* Ga2 Ge1 Rh5 [Pbam], neutral germanium on the gallium site (Ge(Ga)), supercell size: 32 atoms, reference: pure elements: r²SCAN defect formation energy 0.30 eV
* Au1 Zn1 Zr2 [P4/mmm], neutral zinc vacancy (V(Zn)), supercell size: 32 atoms, reference: pure elements: GGA-PBEsol defect formation energy 2.07 eV
* Cd2 Hg2 S1 Te3 [P3m1], neutral cadmium vacancy (V(Cd)) (next to 4 Te), supercell size: 32 atoms, reference: pure elements: LDA (remark: doubtful: it includes the strain energy of another functional's geometry) defect formation energy 2.28 eV
* Mg1 S4 Y2 [Cmc2₁], neutral yttrium on the magnesium site (Y(Mg)), supercell size: 28 atoms, reference: pure elements: LDA (remark: doubtful: it includes the strain energy of another functional's geometry) defect formation energy -1.83 eV
* CaRhN [P42/mmc], neutral Rh vacancy, 24-atom cell, from the pure elements: GGA-PBEsol defect formation energy 2.12 eV
* Cl6 K2 Sn1 Sr1 [R3], neutral lithium interstitial (Liᵢ), supercell size: 30 atoms, reference: pure elements: HSE (remark: doubtful: it includes the strain energy of another functional's geometry) defect formation energy -0.23 eV
* Mo3 S7 Se1 Ti1 [Pm], neutral sulfur vacancy (V(S)) (site 7 of 7), supercell size: 24 atoms, reference: pure elements: vdW-DF-cx (remark: doubtful: it includes the strain energy of another functional's geometry) defect formation energy 3.63 eV
* Mg2 S5 Zn3 [Imm2], neutral zinc vacancy (V(Zn)) (site 2 of 2), supercell size: 30 atoms, reference: pure elements: GGA-PBEsol (remark: doubtful) defect formation energy 4.44 eV
* Al5 In1 N8 Sc2 [Pm], neutral nitrogen vacancy (V(N)) (site 5 of 8), supercell size: 32 atoms, reference: pure elements: SevenNet-l3i5+D3(BJ) (machine-learned potential) defect formation energy 2.14 eV
* Bi4 Mg1 O8 [P-1], neutral bismuth vacancy (V(Bi)) (site 2 of 3), supercell size: 26 atoms, reference: pure elements: GGA-PBEsol defect formation energy 5.62 eV
* Pb4 S7 Sn3 [Imm2], neutral lead vacancy (V(Pb)) (site 3 of 4), supercell size: 28 atoms, reference: pure elements: mBEEF (remark: doubtful: it includes the strain energy of another functional's geometry) defect formation energy 0.98 eV
* C5 Ti3 V2 [C2/m], neutral vanadium on the titanium site (site 2 of 2), supercell size: 30 atoms, reference: pure elements: rev-vdW-DF2 (remark: doubtful: it includes the strain energy of another functional's geometry) defect formation energy 0.91 eV
* Al4 Co3 Cu1 [P4/mmm], neutral copper on the aluminum site (Cu(Al)) (8-fold site), supercell size: 32 atoms, reference: pure elements: GGA-PBEsol defect formation energy 1.69 eV
* Al6 As3 In2 P5 [P3m1], neutral indium on the phosphorus site (In(P)) (site 5 of 5), supercell size: 48 atoms, reference: pure elements: LDA (remark: doubtful: it includes the strain energy of another functional's geometry) defect formation energy 3.59 eV
* C6 Mo1 Si2 Ta3 [P3m1], neutral tantalum vacancy (V(Ta)) (site 1 of 3), supercell size: 48 atoms, reference: pure elements: r²SCAN defect formation energy 4.24 eV
* Ir1 O6 Sr3 [P2₁/c], neutral oxygen vacancy (V(O)) (site 1 of 3), supercell size: 40 atoms, reference: pure elements: r2SCAN+D3(BJ)-ATM (remark: not the ground state; doubtful: it includes the strain energy of another functional's geometry) defect formation energy 3.42 eV